Computed values

r2SCAN with semicore states predicts that an O atom (bonded to 2 In, 1 Ga and 1 Zn at 1.85 to 2.37 Å) in amorphous InGaZnO4 of low density (5.24 g/cm³) (defect-free, quenched sample 7) (remark: such values missed their lab check; a learned potential made the glass) has a ¹⁷O C_Q of 2.85 MHz.